First-principles data

When niobium tin carbide MAX phase [No. 194] is calculated with r2SCAN, from the optical spectrum, the plasma frequency ωp of the free electrons is 5.52 eV. We ran r2SCAN, from the optical spectrum on rhombohedral Li2SrZn2Si2 [No. 166] and found that its plasma frequency ωp of the free electrons is 2.92 eV. We ran r2SCAN, from the optical spectrum on LiNi4O5 [I4/m] and found that its plasma frequency ωp of the free electrons is 2.33 eV. We ran r2SCAN+rVV10, from the optical spectrum on tetragonal SrGa3Ge [No. 107] (wavelength: 633, thickness: 10) and found that its plasma frequency ωp of the free electrons is 5.30 eV. When trigonal Fe2Co3Al [No. 164] is calculated with r2SCAN, from the optical spectrum, the plasma frequency ωp of the free electrons is 5.61 eV. We ran r2SCAN, from the optical spectrum on cubic La3SCl3 [No. 214] and found that its plasma frequency ωp of the free electrons is 1.24 eV. We ran r2SCAN+rVV10, from the optical spectrum on monoclinic HfTi4Te10 [No. 12] and found that its plasma frequency ωp of the free electrons is 2.35 eV. We ran r2SCAN, from the optical spectrum on orthorhombic La3RhSn [No. 62] and found that its plasma frequency ωp of the free electrons is 1.62 eV. We ran r2SCAN, from the optical spectrum on hexagonal Y5Si3H [No. 193] and found that its plasma frequency ωp of the free electrons is 2.14 eV. When orthorhombic PrIrSb [No. 62] is calculated with r2SCAN, from the optical spectrum, the plasma frequency ωp of the free electrons is 3.40 eV. When rhombohedral Zr4C3N [No. 166] is calculated with r2SCAN, from the optical spectrum, the plasma frequency ωp of the free electrons is 4.38 eV. We ran r2SCAN+rVV10, from the optical spectrum on monoclinic Sc3Se4 [No. 12] and found that its plasma frequency ωp of the free electrons is 2.93 eV. When orthorhombic Ti3CO2 [No. 70] is calculated with r2SCAN, from the optical spectrum, the plasma frequency ωp of the free electrons is 3.09 eV. We ran r2SCAN, from the optical spectrum on HfMnGe [P-62m] and found that its plasma frequency ωp of the free electrons is 2.36 eV. We ran r2SCAN, from the optical spectrum on kagome Fe3Sn2 and found that its plasma frequency ωp of the free electrons is 3.89 eV. We ran r2SCAN, from the optical spectrum on orthorhombic Sc3Fe [No. 63] and found that its plasma frequency ωp of the free electrons is 1.48 eV. When Nd2ZnSi3 [Imm2] is calculated with r2SCAN, from the optical spectrum, the plasma frequency ωp of the free electrons is 2.74 eV. We ran r2SCAN, from the optical spectrum on Sc2RuAl3 [P63/mmc] and found that its plasma frequency ωp of the free electrons is 2.37 eV. We ran r2SCAN, from the optical spectrum on hexagonal La5CuBi3 [No. 193] and found that its plasma frequency ωp of the free electrons is 2.30 eV. When Ca2Rh3Si [R-3m] is calculated with r2SCAN, from the optical spectrum, the plasma frequency ωp of the free electrons is 4.28 eV. When rhombohedral Sb3Te2 [No. 166] is calculated with r2SCAN+rVV10, from the optical spectrum, the plasma frequency ωp of the free electrons is 5.07 eV. When tetragonal zirconium monosulfide [No. 129] (wavelength: 930, thickness: 10) is calculated with r2SCAN, from the optical spectrum, the plasma frequency ωp of the free electrons is 5.85 eV. When tetragonal Ti2VMo2 [No. 139] is calculated with r2SCAN+rVV10, from the optical spectrum, the plasma frequency ωp of the free electrons is 4.92 eV. When tetragonal Co3Al2Si [No. 123] is calculated with r2SCAN, from the optical spectrum, the plasma frequency ωp of the free electrons is 4.93 eV.